Crystal & Symmetry & Case & Functional & Remark & Result \\
\hline
4H-SiC & P63mc & Be on Si's site, in its lowest form at each charge & hybrid DFT (HSE06) & the spin is unsure; not checked against measurements & change in defect formation energy at -1.5% volumetric strain under hydrostatic deformation, charge state 0 -13 meV; change in defect formation energy at +1.5% volumetric strain under hydrostatic deformation, charge state 0 4 meV; ΔE$_{form}$ (-2% biaxial strain, (001) plane, q = 0) -198 meV; ΔE$_{form}$ (+2% biaxial strain, (001) plane, q = 0) 8 meV; change in defect formation energy at -1% strain under uniaxial stress along [100] for charge state 0, most favorable orientation -42 meV; change in defect formation energy at +1% strain under uniaxial stress along [100] for charge state 0, most favorable orientation 4 meV \\
Si & - & Al$_{\mathrm{Si}}$-Ga$_{\mathrm{Si}}$, most stable geometry for each charge state & hybrid DFT (HSE06) & the pair may not be bound & change in charged-state formation energy at E$_F$ = VBM, q = -2, hydrostatic ΔV/V = -1.5% 78 meV; change in charged-state formation energy at E$_F$ = VBM, q = -2, hydrostatic ΔV/V = +1.5% -79 meV; change in defect formation energy at -2% biaxial strain in the (001) plane, most favorable orientation, charge state -2, Fermi level at the VBM -71 meV; formation energy at -1% strain under [110] uniaxial stress relative to the unstrained crystal, charge state -2, energetically most favourable orientation, Fermi level at the valence band maximum -119 meV; formation energy at +1% strain under [110] uniaxial stress relative to the unstrained crystal, charge state -2, energetically most favourable orientation, Fermi level at the valence band maximum -112 meV \\
ferroelectric orthorhombic HfO$_2$ & - & Ti$_{\mathrm{Hf}}$-V$_{\mathrm{O}}$, most stable geometry for each charge state & hybrid DFT (HSE06) & the supercell may bias an open shell's anisotropy; not checked against measurements & change in charged-state formation energy at E$_F$ = VBM, q = +1, hydrostatic ΔV/V = -1.5% -64 meV; change in charged-state formation energy at E$_F$ = VBM, q = +1, hydrostatic ΔV/V = +1.5% 42 meV; change in defect formation energy at -2% biaxial strain in the (001) plane for charge state +1, with the Fermi level at the VBM -40 meV; change in defect formation energy at +2% biaxial strain in the (001) plane for charge state +1, with the Fermi level at the VBM -83 meV; ΔE$_f$ (q = +1, E$_F$ = E$_{VBM}$) at -1% strain under uniaxial stress along [100] 1 meV; ΔE$_f$ (q = +1, E$_F$ = E$_{VBM}$) at +1% strain under uniaxial stress along [100] -15 meV \\